compound & space group & functional & remark & result & observed \\
\hline
monoclinic TaIrSi & #11 & DFT-r2SCAN & - & Ir–Si nearest-neighbor distance 2.36 Å; Ta–Si nearest-neighbor distance 2.63 Å & - \\
orthorhombic Ba2TmInSe5 & #36 & DFT-HSE06 & 4f levels left out & calculated direct band gap 2.08 eV & - \\
monoclinic CoPdAs4 & #10 & DFT-r2SCAN & - & Co–As nearest-neighbor distance 2.30 Å; Pd–As nearest-neighbor distance 2.50 Å & - \\
triclinic Zr8Ni21 & #2 & DFT-r2SCAN & - & calculated E_gap 0.00 eV & band gap = 0 eV (Ni21Zr8 type, a metal, no gap) \\
tetragonal Sc2RuAl4Ge2 & #139 & DFT-r2SCAN & - & reflectivity (450 nm) 45 %; reflectivity (550 nm) 46 %; reflectivity (633 nm) 45 %; reflectivity (650 nm) 46 % & - \\
WFe4Pt5 & P4/mmm & DFT-r2SCAN & - & ρλ along the worst axis 42.2 ×10⁻¹⁶ Ω m² & - \\
rhombohedral CaTiO3 & #148 & DFT-r2SCAN & - & average Ca Bader charge 1.59 e; average Ti Bader charge 2.32 e; average O Bader charge -1.30 e & - \\
tetragonal Ca5Si3 & #140 & DFT-r2SCAN & - & average atomic basin volume of calcium from Bader analysis 16.3 Å3; average atomic basin volume of silicon from Bader analysis 44.7 Å3 & - \\
monoclinic Cs2FeI4 & #11 & r2SCAN+U+rVV10 & - & volume 45.5 Å³/atom & - \\
orthorhombic Mo5Cr3 & #65 & DFT-r2SCAN & - & average interband contribution to Im(ε) in the 800–2500 nm range 41 & - \\
monoclinic RbK2Np3S8 & #8 & r2SCAN+rVV10 & - & heat of formation -1.62 eV/atom & - \\
monoclinic C2H8CdCl3N & #14 & r2SCAN with spin–orbit coupling & - & spin splitting ΔEVB 0.00 meV; α (VB spin splitting) 0.00 eV Å; spin splitting ΔCB 0.00 meV; spin-splitting parameter α of the conduction band 0.00 eV Å & - \\
YBi2ScO6 & R3 & DFT-r2SCAN & - & calculated direct band gap 3.71 eV; calculated Eg^SOC 3.08 eV & - \\
tetragonal Cs2Pb(NO3)2Cl2 & #141 & DFT-r2SCAN & - & hole eff. mass (ab plane) 0.28 m_e & - \\
monoclinic SrNb(PO4)2 & #12 & DFT-r2SCAN & - & Nb 4d electron count per atom (filled states) 2.8; centroid of the occupied Nb 4d PDOS (E_VBM = 0) -5.10 eV; P 3p electron count per atom (filled states) 1.0; centroid of the occupied P 3p PDOS (E_VBM = 0) -7.83 eV; O 2p electron count per atom (filled states) 5.0; centroid of the occupied O 2p PDOS (E_VBM = 0) -5.63 eV & - \\
trigonal LaMgReO6 & #149 & DFT-r2SCAN & - & hole eff. mass (ab plane) 7.1 m_e; c-axis hole effective mass 2.7 m_e & - \\